[HSE06-D3(BJ)//r2SCAN+rVV10] model SiOCH: methylated a-SiO2, 2.8 Si-CH3 nm⁻², 1.4 OH nm⁻², reaction Ru(tmm)(CO)3 → Ru(tmm)(CO)2* + CO (Ru(tmm)(CO)3 = tricarbonyl(trimethylenemethane)ruthenium) at a full inhibitor layer of butyl(dimethylamino)dimethylsilane (bound by SiMe2(nBu)(NMe2) + H* → SiC6H15* + C2H7N; 0.7 per nm²), 1.45 nm² surface unit cell (remark: not checked against measurements; from a constrained structure, not a true saddle; one patch of a glass that a learned potential made; the slab may have a lower form): energy of the transition state with respect to the separated reactants = 1.32 eV, activation barrier from the adsorbed state = 1.99 eV, transition-state destabilization by the inhibitor (positive if raised), inhibited minus uninhibited surface at their respective best sites = 0.16 eV